{"compound": "Ga vacancy near the interface of a SiO2 layer on a GaN(1-100) substrate", "system": "1.5 Å into the GaN from interface 2, at a site bonded to 4 N", "method": "HISS", "remark": "one site in one model; the defect moves or rebonds away from this site; the same calculation in HSE06 missed its lab check", "U_eff (q = +3) [eV]": 1.29, "U_eff (q = +2) [eV]": -0.15, "U_eff (q = +1) [eV]": -0.52, "U_eff (q = 0) [eV]": 1.25}
{"compound": "rhodium incorporated at one Si lattice site 1.5 Å beneath the IrSi(011) surface (Si-terminated)", "system": "axes b < a < c", "method": "r2SCAN+rVV10 on rescaled rev-vdW-DF2 geometries", "remark": "the same calculation in rev-vdW-DF2 missed its lab check on pure metals; a whole plane shifted sideways, so it may depend on the slab's size; reference state: a whole plane shifted sideways, so it may depend on the slab's size", "energy of the impurity at this site relative to the same kind of site 4.5 Å deep (negative means more stable here) [eV]": -0.45}
{"compound": "aqueous cleavage of the Sn-O bond of Sn(OH)3-OSn(OH)2CH3 (a cluster model of a tin-oxo resist) by F⁻", "system": "3 further explicit waters, etchant at 1 mol/L, a path on which the metal first binds the new group", "method": "r2SCAN-D4/SMD//B3LYP-D4", "remark": "this method missed its lab check; includes the metal's uptake of water; the metal may hold too few waters; forms with a further bridge, which can be much lower, were left out", "G_rel of the reactant complex (RC) at 25 °C, with the infinitely separated reactants set to zero [kJ mol⁻¹]": -62.0, "Gibbs energy at 25 °C of the second transition state, where the tin–oxygen bond breaks, referenced to infinitely separated reactants [kJ mol⁻¹]": -37.8, "Gibbs energy ΔG of the post-reactive complex relative to the reactants at infinite separation (25 °C) [kJ mol⁻¹]": -56.8}
{"compound": "α-cristobalite SiO2(101) with 4.9 single silanols per nm²", "system": "band of the O-H stretch of OH bonded to Si (one mode per cell) at the reacting site after the step Mg-O-H* + HfCl4 → Mg-O-HfCl3* + HCl (earlier: MgCp2 binds at O-H and loses Cp as CpH, then H2O replaces the grafted group's Cp with OH, releasing CpH), 1.6 nm² cell", "method": "r2SCAN+rVV10", "remark": "not checked against measurements; the product may have lower forms", "IR intensity per cell from the dynamic dipole normal to the surface [km/mol]": 42}
{"compound": "amorphous In-Ga-Zn oxide (In:Ga:Zn = 1:3:6)", "system": "Zn atom (bonded to 4 O; 2.03 Å from the defect) at an O vacancy (charge +2; the missing O was bonded to 1 Ga and 3 Zn; nearest metals Zn at 2.0 Å, Zn at 2.1 Å, Zn at 2.1 Å, Ga at 2.5 Å and Zn at 3.2 Å)", "method": "r²SCAN", "remark": "such values missed their lab check; a learned potential made the glass", "electric quadrupole interaction constant C_Q(⁶⁷Zn) [MHz]": 20.2, "ηQ": 0.32}
{"compound": "selenium vacancy with an added nitrogen atom near the interface of amorphous Al2O3 on monolayer WSe2", "system": "1.6 Å into the monolayer WSe2 from interface 1", "method": "HISS", "remark": "one site in one model; one charge is only metastable; includes a wider rearrangement of the stack; the same calculation in HSE06 missed its lab check", "defect level (+1/0) above the valence band edge of monolayer WSe2 [eV]": -0.29}
{"compound": "hydroxylated α-Al2O3(0001) slab bearing 15.3 bridging OH per square nanometer of surface", "system": "band of the skeletal bend at C bonded to three C and Ru (the higher in wavenumber of 2 such; one mode per cell) at the reacting site after the step Ru(dmbd)(CO)3 → Ru(dmbd)(CO)2* + CO (dmbd = 2,3-dimethylbutadiene), 1.4 nm² cell", "method": "r2SCAN+rVV10", "remark": "the product may have lower forms", "weight of the assigned motion in the band [%]": 40}
{"compound": "reactant complex of the gas-phase abstraction Ir(acac)(CO)2 + O → Ir(CH3C(O)CHC(CH2)O)(CO)2 + OH", "system": "triplet; acac: acetylacetonate", "method": "ωB97X-D3(BJ)", "length of the C–H bond that is cleaved in the reaction [Å]": 1.10, "MBO(C–H) for the bond broken during the reaction": 0.95, "r(O–H) for the bond made in the reaction [Å]": 4.37, "Mayer bond index of the O-H bond that the reaction creates": 0.00}
{"compound": "CO adsorbed on Si-terminated tetragonal WSi2(112) precovered with 14.5 Si per nm²", "system": "1.24 nm² cell", "method": "rev-vdW-DF2", "remark": "the surface itself rearranges; the search may have missed a lower arrangement of the layer", "d(C_ads–Si_surf), shortest [Å]": 1.87, "d(O_ads–Si_surf), shortest [Å]": 1.71, "carbon–oxygen bond length in the adsorbate [Å]": 1.49}
{"compound": "the reaction IrF5* → IrF4* + F* on Ir(100)", "method": "RPBE//rev-vdW-DF2", "remark": "this method puts whole depositions too far uphill", "reaction energy relative to isolated adsorbed species, without coadsorbate interactions [eV]": -0.29}
{"compound": "amorphous In-Ga-Zn oxide (In:Ga:Zn = 5:1:6)", "system": "O atom (bonded to 1 Ga and 2 Zn at 1.80 to 1.96 Å), defect-free, quenched sample 7", "method": "HSE06 on r2SCAN geometries", "remark": "such values missed their lab check; a learned potential made the glass", "C_Q(¹⁷O) [MHz]": 2.69}
{"compound": "a-Ga-Zn-O (cation ratio Ga:Zn = 5:1)", "system": "O atom (bonded to 3 Ga; 2.08 Å from the defect) at an O vacancy (charge 0; the missing O was bonded to 3 Ga; nearest metals Ga at 1.6 Å, Ga at 1.7 Å, Ga at 2.1 Å, Zn at 2.8 Å and Ga at 3.0 Å)", "method": "HSE06 on r2SCAN geometries", "remark": "such values missed their lab check; a learned potential made the glass", "C_Q(¹⁷O) [MHz]": 5.24}
{"compound": "hafnium zirconate (HfZrO4)", "space_group": "Pc, #7", "system": "complex of a Sr atom occupying a Hf lattice site and a Ta atom occupying a Hf lattice site, an ordered alloy, in its lowest form at each charge", "method": "HSE", "remark": "the spin is unsure; the pair may not be bound; not checked against measurements", "minimum eigenvalue of the elastic dipole tensor P(q = -3), electron chemical potential at the VBM (positive for a defect that expands the host) [eV]": 11.9, "middle of the three eigenvalues of the elastic dipole P, charge state q = -3, Fermi level pinned at the VBM, P > 0 for expansion [eV]": 20.0, "most positive principal value of the elastic dipole tensor for charge state -3, Fermi level pinned at the VBM (positive for an expansive defect) [eV]": 32.6}
{"compound": "aqueous [Sn(C2H3O2)(OH)(H2O)] complex", "system": "distorted trigonal pyramidal, singlet, ligand bound by 1 carboxyl O; ligand, in any protonation state: acetate", "method": "B3LYP-D4/C-PCM with no outer waters", "Sn–O_carboxyl bond distance [Å]": 2.219, "Sn–OOH distance [Å]": 2.066, "Sn–Ow bond distance [Å]": 2.328}
{"compound": "vacant O site in amorphous In–W–Zn oxide (In:W:Zn = 3:1:2)", "method": "HISS", "remark": "a learned potential made the glass; not checked against measurements; in r2SCAN it would probably ionise first at most sites; a larger cell would probably lower r2SCAN's barrier at some sites", "σ of the lowest one-hop vacancy barrier over sites, charge 0 [eV]": 0.81}
{"compound": "zinc-blende CdS", "space_group": "F-43m", "system": "Re on Cd's site", "method": "HSE", "remark": "spin-orbit coupling matters here, and is left out; less sure for a partly filled d or f shell", "ε(+3/+2) − Ev [eV]": 0.51, "Ec − ε(+3/+2) [eV]": 1.59, "ε(+2/+1) − Ev [eV]": 1.01, "Ec − ε(+2/+1) [eV]": 1.09, "ε(+1/0) − Ev [eV]": 1.98, "Ec − ε(+1/0) [eV]": 0.13}
{"compound": "protonolysis reaction Ga(CH3)2Cl(g) + HCl(g) → Ga(CH3)Cl2(g) + CH4(g)", "method": "CCSD(T)//ωB97X-D3(BJ)", "remark": "the same calculation in ωB97M-V missed its lab check on activation energies; its basis overbinds saddles with such heavy atoms, so the barrier is probably too low", "enthalpy of activation at 298 K (singlet pathway, from separated reactants) [kJ mol⁻¹]": 43.4}
{"compound": "the aqueous cleavage of the Si-H bond of Si(OH)3-H by NH2O⁻", "system": "3 further explicit waters, etchant at 1 mol/L, associative path", "method": "PBE0-D3(BJ)/SMD//B3LYP-D4", "remark": "this method missed its lab check; the change with temperature is unreliable", "log10 of the per-bond transition state theory rate in s⁻¹ at 80 °C in 1 M etchant": 2.5}
{"compound": "diffusion of the Si self-interstitial along the coincidence interface of C54 TiSi2(001) with N-terminated wurtzite AlN(000-1)", "system": "matched at 4:9 surface cells, rotated by 0.1°, AlN strained by 2.5% and 1.9%, with a the shortest axis and c the longest", "method": "RPBE", "remark": "the same calculation in r2SCAN missed its lab check; an idealized interface", "defect segregation energy with respect to bulk TiSi2 (negative = bound) [eV]": -2.79}
{"compound": "tin in place of an nickel atom in amorphous Ni50Zr50", "system": "mean over sites", "method": "r²SCAN", "remark": "not checked against measurements; a learned potential made the glass; only 2 sites gave a value; sites were chosen for an easy hop of the host's atom", "vacancy exchange barrier with a neighboring Ni vacancy [eV]": 0.34}
{"compound": "stack of two identically oriented WSi2N4 monolayers in the AbBcBbA BcCaCcB arrangement", "system": "at -4% biaxial strain, sites lettered from the bottom, anions in capitals", "method": "r2SCAN+rVV10", "remark": "not checked against measurements", "VBM energy at K with the top-side vacuum level set to zero [eV]": -5.665, "fraction of the VBM probability density in layer 1 from the bottom [%]": 100, "fraction of the VBM probability density in layer 2 from the bottom [%]": 0.00, "CBM energy at the M point referenced to the top-surface vacuum level [eV]": -2.692, "layer-resolved CBM weight (layer 1, numbered bottom to top) [%]": 10, "layer-resolved CBM weight (layer 2, numbered bottom to top) [%]": 90}
{"compound": "TaI4–I bond-breaking step TaI5* → TaI4* + I* on Si-terminated TaSi2(10-12) with 3.9 N(CH3)2 nm⁻² preadsorbed", "system": "1.53 nm² cell", "method": "harmonic transition-state theory on r2SCAN+rVV10//rev-vdW-DF2", "remark": "the same calculation in rev-vdW-DF2 missed its lab check on clean surfaces' barriers; an adsorbed state may be short-lived; it may split as it lands; the surface itself rearranges; may be too fast, as any rise to the separated fragments isn't counted", "200 °C forward rate constant, log10(k/s⁻¹)": 9.9, "300 °C forward rate constant, log10(k/s⁻¹)": 10.4, "400 °C forward rate constant, log10(k/s⁻¹)": 10.7}
{"compound": "aqueous oxidation of the Si-Sb bond of SiH2(OH)-SbH2 (a cluster model of antimony-doped silicon) by H2O2 with F⁻", "system": "3 further explicit waters, etchant at 1 mol/L, its parts already together, multistep oxidation", "method": "ωB97M-V/C-PCM//B3LYP-D4", "remark": "this method missed its lab check", "ΔG‡ at 25 °C (maximum rise in G from the reactants or any prior minimum) [kJ mol⁻¹]": 58.3, "log10(k_Eyring/s⁻¹) per bond at 25 °C with 1 mol/L pre-associated etchant": 2.6}
{"compound": "bare WC(0001), ending in W", "system": "ordered monolayer of the amine C4H11N (R-NH2 → RNH2*, R = butyl), 5.47 molecules per nm², 2 per cell", "method": "rev-vdW-DF2", "remark": "this kind of calculation missed its lab check", "z_max(molecules) − z_max(uncoated surface), excluding H atoms [Å]": 7.3}
{"compound": "Ge segregant at the Ti-terminated Ru(0001)/TiN(111) coincidence interface", "system": "one solute atom per 1.01 nm², matched at 16:13 surface cells, rotated by 13.9°, TiN strained by 0.3% and 0.3%", "method": "RPBE", "remark": "not checked against measurements; an idealized interface, with no sites tried inside the TiN", "minimum segregation energy over all sites, relative to a substitutional site in bulk Ru (negative if bound) [eV]": -0.63}
{"compound": "(100) surface of Si0.5Ge0.5 in the 2×1 reconstruction with one H at each end of every dimer", "system": "etch step (*Ge)(*Si)(*SiH)Ge(OH) + H2O(g) → (*Si)(*SiH)Ge(OH)2 + *GeH (H2O breaking the Ge-Ge back bond), at the Ge that starts bonded to O at 1.81, Si at 2.40, Si at 2.47 and Ge at 2.45 Å, whose 2.45 Å bond breaks, 1.22 nm² cell", "method": "r2SCAN+rVV10", "remark": "this method missed its lab check on barriers; one random arrangement of the alloy", "intrinsic activation barrier (referenced to the adsorbed reactants) [eV]": 1.76, "TS energy relative to isolated reactants [eV]": 1.26, "reverse barrier [eV]": 0.75}
{"compound": "short-circuited RhAl(001)/wz-Al0.67Sc0.33N(0001)/RhAl(001) heterostructure with each electrode terminated by its Rh plane", "system": "8 cation planes thick, ordered alloy with zigzag chains of the rarer cation, CsCl-type RhAl strained to fit the film, abrupt single-domain model, polarized from bottom to top, with one N moved from the film's outermost layer into the electrode at the top interface, one per 83 Å², neutral cell, planes counted from the interface that the polarization points away from", "method": "r2SCAN+rVV10", "remark": "not checked against measurements; the electrode is strained by up to 5.3%", "local density of states at the Fermi energy in cation plane 1 [per eV per cation]": 0.033, "local density of states at the Fermi energy in cation plane 2 [per eV per cation]": 0.0044, "local density of states at the Fermi energy in cation plane 3 [per eV per cation]": 0.00053, "local density of states at the Fermi energy in cation plane 4 [per eV per cation]": 0.00014, "local density of states at the Fermi energy in cation plane 5 [per eV per cation]": 0.00036, "local density of states at the Fermi energy in cation plane 6 [per eV per cation]": 0.0025}
{"compound": "parallel bilayer WS2 on the sliding pathway with initial state AbA BcB and final state AbA CaC", "system": "at +2% biaxial strain, sites lettered from the bottom, anions in capitals", "method": "optB86b-vdW", "remark": "not checked against measurements", "maximum interfacial shear stress between the sliding layers [MPa]": 474}
{"compound": "trimolybdenum silicide (Mo3Si)", "space_group": "Pm-3n, #223", "system": "Sb diffusion via vacancies, on Mo's site, paired with a vacancy of Mo", "method": "optB86b-vdW on r2SCAN geometries", "remark": "not checked against measurements", "Eb(solute–vacancy), with Eb > 0 for attraction [eV]": 1.59}
{"compound": "4H-carborundum", "system": "complex of a P atom occupying a Si lattice site and a Si monovacancy, on the hexagonal site of Si and the quasi-cubic site of Si, net spin 3 μB at charge 0 and 2 μB at charge -1, in a metastable form at charge -1", "method": "r2SCAN + one-dimensional multiphonon theory with HSE06 coupling", "remark": "the spin is unsure; other routes probably dominate; such values missed their lab check badly, and real capture can be far faster", "direct multiphonon-emission cross section for conduction-band electron capture at 300 K, q = 0 [cm²]": 7.2e-20, "σp (direct multiphonon, 300 K, q = -1) [cm²]": 4e-20}
{"compound": "galena (lead monosulfide)", "system": "Cr atom occupying a Pb lattice site", "method": "r2SCAN+rVV10", "QTAIM charge of the Cr atom with the defect in the +1 charge state [e]": 1.44, "QTAIM charge of the Cr atom with the defect in the 0 charge state [e]": 1.24}
{"compound": "perovskite BaZrO3 supercell of 8 formula units with 1 Zr replaced by Ga and 1 H added interstitially", "system": "lowest arrangement found, stress-free, space group Pm", "method": "r2SCAN+rVV10", "remark": "not checked against measurements; its symmetry isn't settled", "O character of the VBM": 0.99, "fraction of Zr character at the bottom of the conduction band": 0.89, "fraction of Ba character at the bottom of the conduction band": 0.06, "fraction of O character at the bottom of the conduction band": 0.05}